DFT results

Calculations on Sn3GeSe4 (Pm-3m) with LDA (remark: doubtful: the cell and its end members may not have kept one structure) yield a formation energy referenced to the Fm-3m phases of SnSe and GeSe of 22.41 meV per atom. Calculations on the neutral point defect V_Ga (site 5 of 5) in ordered Ga₀.₆₂₅Al₀.₃₇₅N (P3m1) (48-atom cell, from the pure elements) with r²SCAN+rVV10 yield a formation energy E_f of 7.58 eV. With PBE, we obtain for the point defect As_P (next to 6 Mn and 3 Ni) in MnNiP (P-62m) (1 in 9) a density of states within about 0.4 eV of the Fermi energy of 0.657 states/eV per atom, an electron spin polarization in an energy window around EF of -43.51 %, a total spin moment per cell of 21.32 Bohr magnetons and a highest spin moment of any atom of 2.396 Bohr magnetons. Calculations on the (110) surface of face-centered cubic Co (10.0 Å film) with PBE yield a magnetic moment per atom of 1.70 μB/atom. Calculations on the (001) surface of Ni₃Sn₂ (Pnma) (8.2 Å film) with PET-OMat-S (machine-learned potential) yield a γ_surf of 1.16 J m-2. With SevenNet-l3i5 (machine-learned potential), we obtain for the point defect N_C (site 2 of 3) in C₅Ti₈ (R-3m) (1 in 10) a substitutional energy of -1.48 eV. With PBEsol+D3(BJ), we obtain for a 2D sheet of CdI2-type Br₂Mg (2 layers) a cleavage energy of 0.40 J m-2. Calculations on the (11-20) surface of In3Ga2P3As2 (R3m) (4.1 Å film) with r2SCAN (remark: doubtful: it includes the strain energy of another functional's geometry) yield a γ_surf of 0.53 J m-2. Calculations on the point defect Ni_Pd in PdPt₅Si₃ (C2) (1 in 4) with PBE yield an a of 12.71 Å, a b-axis length of 5.604 Å, a lattice constant c of 4.098 Å, an average of the 10 shortest interatomic distances from the doping site of 2.671 Å and a change in average atomic volume of -0.752 %. With AM05, we obtain for AsBiCl₈Tl₂ (Immm) (remark: doubtful: the cell and its end members may not have kept one structure) a formation energy referenced to the Cmmm phases of TlBiCl₄ and TlAsCl₄ of 0.286 meV per atom. With PBEsol, we obtain for the (001) surface of Ruddlesden-Popper Ba₂O₄Pb (I4/mmm) (20.1 Å film) a valence band maximum below the vacuum level of 4.06 eV. With PBEsol, we obtain for B incorporated on the Zn sublattice in ZnCdSe$_{2}$ (P$\bar{4}$m2) (on 1 of 8 sublattice sites) (remark: doubtful) a substitutional energy of 3.09 eV.